According to r2SCAN, NbMn4Mg (F-43m, no. 216) has a density of electronic states g(E) within roughly 0.2 eV on either side of the Fermi level of 0.596 states/eV per atom, a spin polarisation of the electronic states near the Fermi level of -3.26 % and a largest atomic spin magnetic moment of 3.760 μB.

At the BLYP level, Sr2P (Pnnm, no. 58) shows a density of electronic states g(E) within roughly 0.2 eV on either side of the Fermi level of 0.992 states/eV per atom.

At the mTASK level, Cd3SnS2Se2 (Cmmm) shows a density of electronic states g(E) within roughly 0.2 eV on either side of the Fermi level of 0.081 states/eV per atom.

At the SG4 level, Ni5PTe2 (I4/mmm, no. 139) shows a density of electronic states g(E) within roughly 0.2 eV on either side of the Fermi level of 0.628 states/eV per atom.